DFT results

With unimolecular rate theory on ωB97M-V//PBE0-D3(BJ), we obtain for gaseous MoCp2Cl2 (at 10 Pa with 100 Pa N2 as the bath gas) (remark: this method missed its lab check on main-group rates; the fastest channel needs a change of spin, so may be far slower; unsure, as CCSD(T) disagrees) a log10 of an upper bound on the total one-step unimolecular decomposition rate in s⁻¹ at 100 °C of -12.8, a log10 of an upper bound on the total one-step unimolecular decomposition rate in s⁻¹ at 200 °C of -5.4, a log10 of an upper bound on the total one-step unimolecular decomposition rate in s⁻¹ at 300 °C of -0.6, a log10 of an upper bound on the total one-step unimolecular decomposition rate in s⁻¹ at 400 °C of 2.7 and a lower bound on decomposition temperature T_dec, defined by a total one-step unimolecular rate of 0.01 s⁻¹ of 265 °C.

Calculations on gaseous PtF3 (at 10 Pa with 100 Pa N2 as the bath gas) with unimolecular rate theory on ωB97M(2)//PBE0-D3(BJ) (remark: the same calculation in ωB97M-V missed its lab check on main-group rates; spin-orbit coupling is treated only roughly) yield a log10 of an upper bound on the total one-step unimolecular decomposition rate in s⁻¹ at 100 °C of -18.3, a log10 of an upper bound on the total one-step unimolecular decomposition rate in s⁻¹ at 200 °C of -12.1, a log10 of an upper bound on the total one-step unimolecular decomposition rate in s⁻¹ at 300 °C of -8.0, a log10 of an upper bound on the total one-step unimolecular decomposition rate in s⁻¹ at 400 °C of -5.3 and a lower bound on decomposition temperature T_dec, defined by a total one-step unimolecular rate of 0.01 s⁻¹ of 580 °C.

Calculations on gaseous O2 (10 Pa in 100 Pa of N2) with unimolecular rate theory on CCSD(T)//PBE0-D3(BJ) (remark: the same calculation in ωB97M-V missed its lab check on main-group rates; the program warned about an electronic state) yield a log10 of an upper bound on the total one-step unimolecular decomposition rate in s⁻¹ at 100 °C of -59.2, a log10 of an upper bound on the total one-step unimolecular decomposition rate in s⁻¹ at 200 °C of -45.3, a log10 of an upper bound on the total one-step unimolecular decomposition rate in s⁻¹ at 300 °C of -36.2 and a log10 of an upper bound on the total one-step unimolecular decomposition rate in s⁻¹ at 400 °C of -29.8.

With unimolecular rate theory on ωB97M(2)//PBE0-D3(BJ), we obtain for gaseous CFCOH (10 Pa in 100 Pa of N2) (remark: the same calculation in ωB97M-V missed its lab check on main-group rates; faster routes may be missing) a log10 of an upper bound on the total one-step unimolecular decomposition rate in s⁻¹ at 100 °C of -24.4, a log10 of an upper bound on the total one-step unimolecular decomposition rate in s⁻¹ at 200 °C of -16.6, a log10 of an upper bound on the total one-step unimolecular decomposition rate in s⁻¹ at 300 °C of -11.5, a log10 of an upper bound on the total one-step unimolecular decomposition rate in s⁻¹ at 400 °C of -8.1 and a lower bound on decomposition temperature T_dec, defined by a total one-step unimolecular rate of 0.01 s⁻¹ of 705 °C.

Calculations on gaseous cyclo[CHCHCHCHCHCHCHCH] (at 10 Pa with 100 Pa N2 as the bath gas) with unimolecular rate theory on ωB97M-V//PBE0-D3(BJ) (remark: this method missed its lab check on main-group rates; faster routes may be missing) yield a log10 of an upper bound on the total one-step unimolecular decomposition rate in s⁻¹ at 100 °C of -39.4, a log10 of an upper bound on the total one-step unimolecular decomposition rate in s⁻¹ at 200 °C of -27.3, a log10 of an upper bound on the total one-step unimolecular decomposition rate in s⁻¹ at 300 °C of -19.5 and a log10 of an upper bound on the total one-step unimolecular decomposition rate in s⁻¹ at 400 °C of -13.9.

With unimolecular rate theory on CCSD(T)//PBE0-D3(BJ), we obtain for gaseous CF2CCHCCF (at 10 Pa with 100 Pa N2 as the bath gas) (remark: the same calculation in ωB97M-V missed its lab check on main-group rates; faster routes may be missing) a log10 of an upper bound on the total one-step unimolecular decomposition rate in s⁻¹ at 100 °C of -32.2, a log10 of an upper bound on the total one-step unimolecular decomposition rate in s⁻¹ at 200 °C of -21.8, a log10 of an upper bound on the total one-step unimolecular decomposition rate in s⁻¹ at 300 °C of -15.0, a log10 of an upper bound on the total one-step unimolecular decomposition rate in s⁻¹ at 400 °C of -10.2 and a lower bound on decomposition temperature T_dec, defined by a total one-step unimolecular rate of 0.01 s⁻¹ of 685 °C.

Calculations on gaseous Al(CH3)2F (at 10 Pa with 100 Pa N2 as the bath gas) with unimolecular rate theory on ωB97M(2)//PBE0-D3(BJ) (remark: the same calculation in ωB97M-V missed its lab check on main-group rates) yield a log10 of an upper bound on the total one-step unimolecular decomposition rate in s⁻¹ at 100 °C of -31.5, a log10 of an upper bound on the total one-step unimolecular decomposition rate in s⁻¹ at 200 °C of -21.0, a log10 of an upper bound on the total one-step unimolecular decomposition rate in s⁻¹ at 300 °C of -14.2, a log10 of an upper bound on the total one-step unimolecular decomposition rate in s⁻¹ at 400 °C of -9.5 and a lower bound on decomposition temperature T_dec, defined by a total one-step unimolecular rate of 0.01 s⁻¹ of 660 °C.

Calculations on gaseous SiBr2Cl2 (at 10 Pa with 100 Pa N2 as the bath gas) with unimolecular rate theory on r²SCAN-D4//PBE0-D3(BJ) (remark: the same calculation in ωB97M-V missed its lab check on main-group rates) yield a log10 of an upper bound on the total one-step unimolecular decomposition rate in s⁻¹ at 100 °C of -33.7, a log10 of an upper bound on the total one-step unimolecular decomposition rate in s⁻¹ at 200 °C of -23.4, a log10 of an upper bound on the total one-step unimolecular decomposition rate in s⁻¹ at 300 °C of -16.8 and a log10 of an upper bound on the total one-step unimolecular decomposition rate in s⁻¹ at 400 °C of -12.3.

Calculations on gaseous CH2CO (10 Pa in 100 Pa of N2) with unimolecular rate theory on ωB97M(2)//PBE0-D3(BJ) (remark: the same calculation in ωB97M-V missed its lab check on main-group rates; faster routes may be missing; the fastest channel needs a change of spin, so may be far slower) yield a log10 of an upper bound on the total one-step unimolecular decomposition rate in s⁻¹ at 100 °C of -32.1, a log10 of an upper bound on the total one-step unimolecular decomposition rate in s⁻¹ at 200 °C of -22.6, a log10 of an upper bound on the total one-step unimolecular decomposition rate in s⁻¹ at 300 °C of -16.5 and a log10 of an upper bound on the total one-step unimolecular decomposition rate in s⁻¹ at 400 °C of -12.2.

Calculations on gaseous MoF5 (at 10 Pa with 100 Pa N2 as the bath gas) with unimolecular rate theory on ωB97M-V//PBE0-D3(BJ) (remark: this method missed its lab check on main-group rates; faster routes may be missing) yield a log10 of an upper bound on the total one-step unimolecular decomposition rate in s⁻¹ at 100 °C of -39.2, a log10 of an upper bound on the total one-step unimolecular decomposition rate in s⁻¹ at 200 °C of -25.5, a log10 of an upper bound on the total one-step unimolecular decomposition rate in s⁻¹ at 300 °C of -18.1 and a log10 of an upper bound on the total one-step unimolecular decomposition rate in s⁻¹ at 400 °C of -12.9.

With unimolecular rate theory on r²SCAN-D4//PBE0-D3(BJ), we obtain for gaseous MoOBr4 (at 10 Pa with 100 Pa N2 as the bath gas) (remark: the same calculation in ωB97M-V missed its lab check on main-group rates) a log10 of an upper bound on the total one-step unimolecular decomposition rate in s⁻¹ at 100 °C of -5.6, a log10 of an upper bound on the total one-step unimolecular decomposition rate in s⁻¹ at 200 °C of -1.7, a log10 of an upper bound on the total one-step unimolecular decomposition rate in s⁻¹ at 300 °C of 0.7, a log10 of an upper bound on the total one-step unimolecular decomposition rate in s⁻¹ at 400 °C of 2.3 and a lower bound on decomposition temperature T_dec, defined by a total one-step unimolecular rate of 0.01 s⁻¹ of 190 °C.

Calculations on gaseous RuF3 (at 10 Pa with 100 Pa N2 as the bath gas) with unimolecular rate theory on CCSD(T)//PBE0-D3(BJ) (remark: the same calculation in ωB97M-V missed its lab check on main-group rates; spin-orbit coupling is treated only roughly) yield a log10 of an upper bound on the total one-step unimolecular decomposition rate in s⁻¹ at 100 °C of -28.3, a log10 of an upper bound on the total one-step unimolecular decomposition rate in s⁻¹ at 200 °C of -19.8, a log10 of an upper bound on the total one-step unimolecular decomposition rate in s⁻¹ at 300 °C of -14.3 and a log10 of an upper bound on the total one-step unimolecular decomposition rate in s⁻¹ at 400 °C of -10.5.

Calculations on gaseous ScCp2Cl (at 10 Pa with 100 Pa N2 as the bath gas) with unimolecular rate theory on CCSD(T)//PBE0-D3(BJ) (remark: the same calculation in ωB97M-V missed its lab check on main-group rates; faster routes may be missing; the program warned about an electronic state) yield a log10 of an upper bound on the total one-step unimolecular decomposition rate in s⁻¹ at 100 °C of -47.2, a log10 of an upper bound on the total one-step unimolecular decomposition rate in s⁻¹ at 200 °C of -31.2, a log10 of an upper bound on the total one-step unimolecular decomposition rate in s⁻¹ at 300 °C of -21.1, a log10 of an upper bound on the total one-step unimolecular decomposition rate in s⁻¹ at 400 °C of -14.9 and a lower bound on decomposition temperature T_dec, defined by a total one-step unimolecular rate of 0.01 s⁻¹ of 790 °C.

Calculations on gaseous TiBr4 (at 10 Pa with 100 Pa N2 as the bath gas) with unimolecular rate theory on ωB97M(2)//PBE0-D3(BJ) (remark: the same calculation in ωB97M-V missed its lab check on main-group rates) yield a log10 of an upper bound on the total one-step unimolecular decomposition rate in s⁻¹ at 100 °C of -27.9, a log10 of an upper bound on the total one-step unimolecular decomposition rate in s⁻¹ at 200 °C of -18.9, a log10 of an upper bound on the total one-step unimolecular decomposition rate in s⁻¹ at 300 °C of -13.2, a log10 of an upper bound on the total one-step unimolecular decomposition rate in s⁻¹ at 400 °C of -9.3 and a lower bound on decomposition temperature T_dec, defined by a total one-step unimolecular rate of 0.01 s⁻¹ of 750 °C.

Calculations on gaseous TiI4 (at 10 Pa with 100 Pa N2 as the bath gas) with unimolecular rate theory on ωB97M(2)//PBE0-D3(BJ) (remark: the same calculation in ωB97M-V missed its lab check on main-group rates) yield a log10 of an upper bound on the total one-step unimolecular decomposition rate in s⁻¹ at 100 °C of -20.0, a log10 of an upper bound on the total one-step unimolecular decomposition rate in s⁻¹ at 200 °C of -12.8, a log10 of an upper bound on the total one-step unimolecular decomposition rate in s⁻¹ at 300 °C of -8.3, a log10 of an upper bound on the total one-step unimolecular decomposition rate in s⁻¹ at 400 °C of -5.2 and a lower bound on decomposition temperature T_dec, defined by a total one-step unimolecular rate of 0.01 s⁻¹ of 560 °C.

Calculations on gaseous Al(CH3)ClI (at 10 Pa with 100 Pa N2 as the bath gas) with unimolecular rate theory on PBE0-D3(BJ) (remark: the same calculation in ωB97M-V missed its lab check on main-group rates) yield a log10 of an upper bound on the total one-step unimolecular decomposition rate in s⁻¹ at 100 °C of -28.3, a log10 of an upper bound on the total one-step unimolecular decomposition rate in s⁻¹ at 200 °C of -18.7, a log10 of an upper bound on the total one-step unimolecular decomposition rate in s⁻¹ at 300 °C of -12.6, a log10 of an upper bound on the total one-step unimolecular decomposition rate in s⁻¹ at 400 °C of -8.4 and a lower bound on decomposition temperature T_dec, defined by a total one-step unimolecular rate of 0.01 s⁻¹ of 670 °C.

Calculations on gaseous cyclo[CH2CH2CH2CH2CH2CH2] (at 10 Pa with 100 Pa N2 as the bath gas) with unimolecular rate theory on PBE0-D3(BJ) (remark: the same calculation in ωB97M-V missed its lab check on main-group rates; faster routes may be missing) yield a log10 of an upper bound on the total one-step unimolecular decomposition rate in s⁻¹ at 100 °C of -37.3, a log10 of an upper bound on the total one-step unimolecular decomposition rate in s⁻¹ at 200 °C of -25.6, a log10 of an upper bound on the total one-step unimolecular decomposition rate in s⁻¹ at 300 °C of -17.9, a log10 of an upper bound on the total one-step unimolecular decomposition rate in s⁻¹ at 400 °C of -12.5 and a lower bound on decomposition temperature T_dec, defined by a total one-step unimolecular rate of 0.01 s⁻¹ of 745 °C.

With unimolecular rate theory on ωB97M(2)//PBE0-D3(BJ), we obtain for gaseous CoF2 (at 10 Pa with 100 Pa N2 as the bath gas) (remark: the same calculation in ωB97M-V missed its lab check on main-group rates) a log10 of an upper bound on the total one-step unimolecular decomposition rate in s⁻¹ at 100 °C of -60.3, a log10 of an upper bound on the total one-step unimolecular decomposition rate in s⁻¹ at 200 °C of -45.2, a log10 of an upper bound on the total one-step unimolecular decomposition rate in s⁻¹ at 300 °C of -35.5 and a log10 of an upper bound on the total one-step unimolecular decomposition rate in s⁻¹ at 400 °C of -28.6.

Calculations on gaseous WF4 (10 Pa in 100 Pa of N2) with unimolecular rate theory on r²SCAN-D4//PBE0-D3(BJ) (remark: the same calculation in ωB97M-V missed its lab check on main-group rates; the fastest channel needs a change of spin, so may be far slower) yield a log10 of an upper bound on the total one-step unimolecular decomposition rate in s⁻¹ at 100 °C of -55.9, a log10 of an upper bound on the total one-step unimolecular decomposition rate in s⁻¹ at 200 °C of -40.6, a log10 of an upper bound on the total one-step unimolecular decomposition rate in s⁻¹ at 300 °C of -30.8 and a log10 of an upper bound on the total one-step unimolecular decomposition rate in s⁻¹ at 400 °C of -24.0.

Calculations on gaseous HfBr3 (at 10 Pa with 100 Pa N2 as the bath gas) with unimolecular rate theory on CCSD(T)//PBE0-D3(BJ) (remark: the same calculation in ωB97M-V missed its lab check on main-group rates) yield a log10 of an upper bound on the total one-step unimolecular decomposition rate in s⁻¹ at 100 °C of -44.4, a log10 of an upper bound on the total one-step unimolecular decomposition rate in s⁻¹ at 200 °C of -32.3, a log10 of an upper bound on the total one-step unimolecular decomposition rate in s⁻¹ at 300 °C of -24.5 and a log10 of an upper bound on the total one-step unimolecular decomposition rate in s⁻¹ at 400 °C of -19.1.

Calculations on gaseous SiH3CH2CHCH2 (at 10 Pa with 100 Pa N2 as the bath gas) with unimolecular rate theory on ωB97M-V//PBE0-D3(BJ) (remark: this method missed its lab check on main-group rates; faster routes may be missing) yield a log10 of an upper bound on the total one-step unimolecular decomposition rate in s⁻¹ at 100 °C of -24.7, a log10 of an upper bound on the total one-step unimolecular decomposition rate in s⁻¹ at 200 °C of -15.7, a log10 of an upper bound on the total one-step unimolecular decomposition rate in s⁻¹ at 300 °C of -9.8, a log10 of an upper bound on the total one-step unimolecular decomposition rate in s⁻¹ at 400 °C of -5.7 and a lower bound on decomposition temperature T_dec, defined by a total one-step unimolecular rate of 0.01 s⁻¹ of 525 °C.

Calculations on gaseous ZrCl4 (at 10 Pa with 100 Pa N2 as the bath gas) with unimolecular rate theory on CCSD(T)//PBE0-D3(BJ) (remark: the same calculation in ωB97M-V missed its lab check on main-group rates) yield a log10 of an upper bound on the total one-step unimolecular decomposition rate in s⁻¹ at 100 °C of -48.4, a log10 of an upper bound on the total one-step unimolecular decomposition rate in s⁻¹ at 200 °C of -34.6, a log10 of an upper bound on the total one-step unimolecular decomposition rate in s⁻¹ at 300 °C of -25.7 and a log10 of an upper bound on the total one-step unimolecular decomposition rate in s⁻¹ at 400 °C of -19.7.

With unimolecular rate theory on PBE0-D3(BJ), we obtain for gaseous Mo(C6H6)2 (at 10 Pa with 100 Pa N2 as the bath gas) (remark: the same calculation in ωB97M-V missed its lab check on main-group rates) a log10 of an upper bound on the total one-step unimolecular decomposition rate in s⁻¹ at 100 °C of -28.5, a log10 of an upper bound on the total one-step unimolecular decomposition rate in s⁻¹ at 200 °C of -18.5, a log10 of an upper bound on the total one-step unimolecular decomposition rate in s⁻¹ at 300 °C of -12.0, a log10 of an upper bound on the total one-step unimolecular decomposition rate in s⁻¹ at 400 °C of -7.5 and a lower bound on decomposition temperature T_dec, defined by a total one-step unimolecular rate of 0.01 s⁻¹ of 580 °C.

Calculations on gaseous AlCl2F (at 10 Pa with 100 Pa N2 as the bath gas) with unimolecular rate theory on ωB97M(2)//PBE0-D3(BJ) (remark: the same calculation in ωB97M-V missed its lab check on main-group rates) yield a log10 of an upper bound on the total one-step unimolecular decomposition rate in s⁻¹ at 100 °C of -52.6, a log10 of an upper bound on the total one-step unimolecular decomposition rate in s⁻¹ at 200 °C of -38.7, a log10 of an upper bound on the total one-step unimolecular decomposition rate in s⁻¹ at 300 °C of -29.8 and a log10 of an upper bound on the total one-step unimolecular decomposition rate in s⁻¹ at 400 °C of -23.5.

Calculations on gaseous cyclo[CH2CHCHCH2CHCHCHCH] (at 10 Pa with 100 Pa N2 as the bath gas) with unimolecular rate theory on PBE0-D3(BJ) (remark: the same calculation in ωB97M-V missed its lab check on main-group rates; faster routes may be missing) yield a log10 of an upper bound on the total one-step unimolecular decomposition rate in s⁻¹ at 100 °C of -23.4, a log10 of an upper bound on the total one-step unimolecular decomposition rate in s⁻¹ at 200 °C of -14.9, a log10 of an upper bound on the total one-step unimolecular decomposition rate in s⁻¹ at 300 °C of -9.3, a log10 of an upper bound on the total one-step unimolecular decomposition rate in s⁻¹ at 400 °C of -5.4 and a lower bound on decomposition temperature T_dec, defined by a total one-step unimolecular rate of 0.01 s⁻¹ of 520 °C.

Calculations on gaseous CH3CH(CH3)NCCH2 (at 10 Pa with 100 Pa N2 as the bath gas) with unimolecular rate theory on r²SCAN-D4//PBE0-D3(BJ) (remark: the same calculation in ωB97M-V missed its lab check on main-group rates; faster routes may be missing) yield a log10 of an upper bound on the total one-step unimolecular decomposition rate in s⁻¹ at 100 °C of -8.2, a log10 of an upper bound on the total one-step unimolecular decomposition rate in s⁻¹ at 200 °C of -2.6, a log10 of an upper bound on the total one-step unimolecular decomposition rate in s⁻¹ at 300 °C of 0.7, a log10 of an upper bound on the total one-step unimolecular decomposition rate in s⁻¹ at 400 °C of 2.7 and a lower bound on decomposition temperature T_dec, defined by a total one-step unimolecular rate of 0.01 s⁻¹ of 215 °C.

Calculations on gaseous Ru(chd)(CO)3 (10 Pa in 100 Pa of N2, chd: 1,3-cyclohexadiene) with unimolecular rate theory on PBE0-D3(BJ) (remark: the same calculation in ωB97M-V missed its lab check on main-group rates; faster routes may be missing) yield a log10 of an upper bound on the total one-step unimolecular decomposition rate in s⁻¹ at 100 °C of -6.4, a log10 of an upper bound on the total one-step unimolecular decomposition rate in s⁻¹ at 200 °C of -1.1, a log10 of an upper bound on the total one-step unimolecular decomposition rate in s⁻¹ at 300 °C of 2.3, a log10 of an upper bound on the total one-step unimolecular decomposition rate in s⁻¹ at 400 °C of 4.6 and a lower bound on decomposition temperature T_dec, defined by a total one-step unimolecular rate of 0.01 s⁻¹ of 180 °C.

Calculations on gaseous Co(tmeda)Cl2 (10 Pa in 100 Pa of N2, tmeda: tetramethylethylenediamine) with unimolecular rate theory on CCSD(T)//PBE0-D3(BJ) (remark: the same calculation in ωB97M-V missed its lab check on main-group rates) yield a log10 of an upper bound on the total one-step unimolecular decomposition rate in s⁻¹ at 100 °C of -15.4, a log10 of an upper bound on the total one-step unimolecular decomposition rate in s⁻¹ at 200 °C of -8.2, a log10 of an upper bound on the total one-step unimolecular decomposition rate in s⁻¹ at 300 °C of -3.5, a log10 of an upper bound on the total one-step unimolecular decomposition rate in s⁻¹ at 400 °C of -0.3 and a lower bound on decomposition temperature T_dec, defined by a total one-step unimolecular rate of 0.01 s⁻¹ of 345 °C.

Calculations on gaseous cyclo[C(CH2CH3)CH2CH2CHCHCH] (at 10 Pa with 100 Pa N2 as the bath gas) with unimolecular rate theory on r²SCAN-D4//PBE0-D3(BJ) (remark: the same calculation in ωB97M-V missed its lab check on main-group rates; faster routes may be missing) yield a log10 of an upper bound on the total one-step unimolecular decomposition rate in s⁻¹ at 100 °C of -15.2, a log10 of an upper bound on the total one-step unimolecular decomposition rate in s⁻¹ at 200 °C of -7.9, a log10 of an upper bound on the total one-step unimolecular decomposition rate in s⁻¹ at 300 °C of -3.2, a log10 of an upper bound on the total one-step unimolecular decomposition rate in s⁻¹ at 400 °C of 0.1 and a lower bound on decomposition temperature T_dec, defined by a total one-step unimolecular rate of 0.01 s⁻¹ of 335 °C.

Calculations on gaseous WCl4 (10 Pa in 100 Pa of N2) with unimolecular rate theory on r²SCAN-D4//PBE0-D3(BJ) (remark: the same calculation in ωB97M-V missed its lab check on main-group rates) yield a log10 of an upper bound on the total one-step unimolecular decomposition rate in s⁻¹ at 100 °C of -37.0, a log10 of an upper bound on the total one-step unimolecular decomposition rate in s⁻¹ at 200 °C of -25.7, a log10 of an upper bound on the total one-step unimolecular decomposition rate in s⁻¹ at 300 °C of -18.6 and a log10 of an upper bound on the total one-step unimolecular decomposition rate in s⁻¹ at 400 °C of -13.7.

With unimolecular rate theory on ωB97M-V//PBE0-D3(BJ), we obtain for gaseous SiI3CH2CHCH2 (at 10 Pa with 100 Pa N2 as the bath gas) (remark: this method missed its lab check on main-group rates; faster routes may be missing) a log10 of an upper bound on the total one-step unimolecular decomposition rate in s⁻¹ at 100 °C of -21.9, a log10 of an upper bound on the total one-step unimolecular decomposition rate in s⁻¹ at 200 °C of -13.2, a log10 of an upper bound on the total one-step unimolecular decomposition rate in s⁻¹ at 300 °C of -7.5, a log10 of an upper bound on the total one-step unimolecular decomposition rate in s⁻¹ at 400 °C of -3.6 and a lower bound on decomposition temperature T_dec, defined by a total one-step unimolecular rate of 0.01 s⁻¹ of 450 °C.

Calculations on gaseous CH3C(CH2)CH3 (at 10 Pa with 100 Pa N2 as the bath gas) with unimolecular rate theory on r²SCAN-D4//PBE0-D3(BJ) (remark: the same calculation in ωB97M-V missed its lab check on main-group rates; faster routes may be missing) yield a log10 of an upper bound on the total one-step unimolecular decomposition rate in s⁻¹ at 100 °C of -30.7, a log10 of an upper bound on the total one-step unimolecular decomposition rate in s⁻¹ at 200 °C of -20.5, a log10 of an upper bound on the total one-step unimolecular decomposition rate in s⁻¹ at 300 °C of -13.8, a log10 of an upper bound on the total one-step unimolecular decomposition rate in s⁻¹ at 400 °C of -9.0 and a lower bound on decomposition temperature T_dec, defined by a total one-step unimolecular rate of 0.01 s⁻¹ of 635 °C.